DFT results

According to r2SCAN+rVV10, the TiTa3S6(0001) surface (#193) has a surface energy of 1.1 J/m2.

According to r2SCAN+D4, the BPO4NH3(001) surface (#1) (remark: may be polar) has a surface energy of 0.7 J/m2.